r2SCAN predicts that YScSb<sub>2</sub> (space group P4/mmm, tetragonal) has an atomic volume of 27.8 A^3/atom.
r2SCAN predicts that LaNiSbH<sub>2</sub> (space group P6<sub>3</sub>/mmc, hexagonal) has a formation energy from the elements of -0.77 eV/atom.
r2SCAN predicts that PtAlSi (space group Pnma) has an atomic volume of 16.3 A^3/atom.
r2SCAN gives cesium graphite (CsC<sub>8</sub>) (space group P6/mmm, hexagonal) an atomic volume of 14.3 A^3/atom.
r²SCAN+rVV10 predicts that Ag<sub>4</sub>BrF<sub>2</sub> (space group P4/mmm, tetragonal) has an atomic volume of 17.6 A^3/atom.
r2SCAN predicts that ZrAl3SiC4 (space group P3m1) has a magnetic moment per atom of 0.00 μ_B/atom.
r²SCAN+rVV10 predicts that Cu<sub>2</sub>AgAu<sub>7</sub>AlO<sub>2</sub> (space group P3m1, trigonal) has a formation energy from the elements of -0.70 eV/atom.
r2SCAN predicts that LiCaBi (space group Pnma, orthorhombic) has a high-frequency dielectric constant ε<sub>∞</sub> of 10.52.
r2SCAN gives V2O5 (space group Cc) a d<sub>h</sub> of 30.0 pC/N, a largest shear piezoelectric strain constant of 31.3 pC/N and a largest squared coupling factor of the thickness-shear mode of 11.4 %.
HSE06 gives CsNbOF4 (space group P4) a calculated E<sub>g</sub>^dir of 6.49 eV.
r2SCAN predicts that elpasolite Cs2NaScF6 (space group Fm-3m) has an atomic volume of 17.2 A^3/atom.
r2SCAN predicts that Y<sub>3</sub>Ru<sub>2</sub>Te<sub>2</sub> (space group R-3m, rhombohedral) has a density of 6.58 g/cm3, a formation energy ΔE<sub>cp</sub> relative to the most competing phases of 34 meV/atom, a cohesive energy of 5.23 eV/atom and a N(E<sub>F</sub>) of 0.61 per eV per atom.
HSE06 predicts that KTlAl2Te4 (space group I-4) has a calculated E<sub>g</sub>^dir of 2.90 eV and a bandgap calculated with spin–orbit coupling (SOC) of 2.31 eV.
r²SCAN+rVV10 predicts that Na3PO3S (space group R3c) has a magnetic moment per atom of 0.00 μ_B/atom.
r2SCAN predicts that LiPdPtZn (space group F-43m, cubic) has an atomic volume of 13.4 A^3/atom.
HSE06 predicts that NaMoO<sub>3</sub>F (space group Pc, monoclinic) has a formation energy from the elements of -2.16 eV/atom.
r²SCAN, of the electrons alone, at long wavelengths gives NaSrTi<sub>2</sub>VSiO<sub>10</sub> (space group C2, monoclinic) an index of refraction of 2.077 and a linear birefringence of 0.212.
strained cells' stresses (r²SCAN+rVV10) gives Cs<sub>3</sub>Au<sub>3</sub>Bi<sub>2</sub> (space group R-3m, rhombohedral) a longitudinal elastic modulus (AMSET input) of 29 GPa.
derived from perturbation theory for the dielectric response (r²SCAN) predicts that vanadium dioxyfluoride (VO<sub>2</sub>F) (space group Cc, monoclinic) has a highest principal index of refraction of 2.34 and a max. principal BEC of V of 6.71 e.
r2SCAN gives barium zinc fluoride (BaZnF<sub>4</sub>) (space group Cmc2<sub>1</sub>, orthorhombic) a magnetic moment per atom of 0.00 μ_B/atom.
r2SCAN gives Ra<sub>2</sub>SrHf<sub>3</sub>O<sub>9</sub> (space group P2<sub>1</sub>/c, monoclinic) a calculated electronic band gap of 4.27 eV.
r2SCAN gives ordered Zr<sub>0.5</sub>Ti<sub>0.5</sub>O<sub>2</sub> (space group Pnc2, orthorhombic) a high-frequency dielectric constant ε<sub>∞</sub> of 5.44, a lowest zone-centre optical mode frequency of 115 cm-1 and a max. Gamma-point phonon frequency (incl. LO/TO splitting) of 824 cm-1.
r2SCAN gives LaRe<sub>4</sub>Si<sub>2</sub> (space group Cmmm, orthorhombic) an atomic volume of 17.5 A^3/atom.
PBEsol predicts that CaMoO3 (space group Pnma) (wavelength: 633, thickness: 10) has a polarization-dependent reflectance difference (633 nm) of 9 points, an average 400–700 nm optical absorption per particle volume for a small spherical nanoparticle in water of 28.4 μm² per μm³, an average 700–1350 nm optical absorption per particle volume for a small spherical nanoparticle in water of 19.8 μm² per μm³ and a mean imaginary relative permittivity ε″ due to interband transitions in the 800–2500 nm range of 8.6.